amorphous HfO2 surface with 6.7 OH per nm², after Ru(cymene)(chd) adsorption via H transfer from O-H* to chd, giving O-Ru(cymene)(chd·H)*, reaction Ru(cymene)(chd·H)* + H2 → RuH(cymene)* + chd·H2, 1.19 nm² supercell, gas pressure 10 Pa by transition-state theory on ωB97M-V//r2SCAN+rVV10 (remark: not checked against measurements; a lower path may exist; an unconfirmed saddle; one patch of a glass that a learned potential made; with estimated vibrations) → base-10 logarithm of the per-site net rate in s⁻¹ at 150 °C, assuming no competing reactions -13.1, base-10 logarithm of the per-site net rate in s⁻¹ at 250 °C, assuming no competing reactions -10.0, base-10 logarithm of the per-site net rate in s⁻¹ at 350 °C, assuming no competing reactions -8.0, base-10 logarithm of the per-site net rate in s⁻¹ at 450 °C, assuming no competing reactions -6.5
clean ruthenium (0001) surface, reaction [C2H3O2]* + Ru(PhEt)(Et-chd) → [C2H3O2]Ru(PhEt)* + Et-chd (Ru(PhEt)(Et-chd) = (1-ethyl-1,4-cyclohexadiene)(ethylbenzene)ruthenium) at a full inhibitor layer of acetic acid (bound by AcOH → C2H3O2* + ½ H2; 7.6 per nm²), less one molecule per cell,, 1.57 nm² supercell, gas pressure 10 Pa by transition-state theory on optB88-vdW//r2SCAN+rVV10 (remark: not checked against measurements; from a constrained structure, not a true saddle; with estimated vibrations) → base-10 logarithm of the per-site net rate in s⁻¹ at 150 °C, assuming no competing reactions -19.9, base-10 logarithm of the per-site net rate in s⁻¹ at 250 °C, assuming no competing reactions -16.0, base-10 logarithm of the per-site net rate in s⁻¹ at 350 °C, assuming no competing reactions -13.4
bare W(110), WF6 adsorbed on a full inhibitor layer of aniline (bound by aniline → C6H6N* + ½ H2; 2.7 per nm²), less one molecule per cell,, 1.48 nm² cell by r2SCAN+rVV10 (remark: not checked against measurements) → non-dissociative adsorption energy (negative if bound) -3.43 eV
TiN(100) (clean surface), reaction [C6H6N]* + WOCl4 → Cl* + [C6H6N]WOCl3 at a full inhibitor layer of aniline (bound by aniline → C6H6N* + ½ H2; 4.5 per nm²), 1.78 nm² supercell, gas pressure 10 Pa by transition-state theory on rev-vdW-DF2//r2SCAN+rVV10 (remark: not checked against measurements; from a constrained structure, not a true saddle; in the adsorbed product the ligand only bridges to the surface; other bonds change too; the adsorbed precursor is ionized, so this holds only at about one per cell; the top may be a constrained point on the way into the layer; with estimated vibrations) → base-10 logarithm of the per-site net rate in s⁻¹ at 250 °C, assuming no competing reactions -13.6, base-10 logarithm of the per-site net rate in s⁻¹ at 400 °C, assuming no competing reactions -11.0, base-10 logarithm of the per-site net rate in s⁻¹ at 550 °C, assuming no competing reactions -9.3
amorphous SiO2 with 4.1 OH per nm², reaction O-H* + Ru(EtCp)2 → O-Ru(EtCp)* + EtCpH (Ru(EtCp)2 = bis(ethylcyclopentadienyl)ruthenium) at a full inhibitor layer of phenol (bound by phenol + OH* → C6H5O* + H2O; 4.1 per nm²), less one molecule per cell,, 1.45 nm² cell, gas at 10 Pa by transition-state theory on HSE06-D3(BJ)//r2SCAN+rVV10 (remark: not checked against measurements; from a constrained structure, not a true saddle; one patch of a glass that a learned potential made; the slab has a lower form; with estimated vibrations) → log10 of the rate constant from the adsorbed state in s⁻¹ at 250 °C -50.8